crystal; system; functional; remark; quadrupole coupling C_Q of ¹⁷O [MHz]
amorphous InGaZnO_x (In/Ga/Zn molar ratio 1/2/1); O atom (bonded to 1 In and 2 Ga at 1.86 to 2.24 Å), pristine, quenched model 2; LAK on r2SCAN geometries; "such values missed their lab check; a learned potential made the glass"; 4.32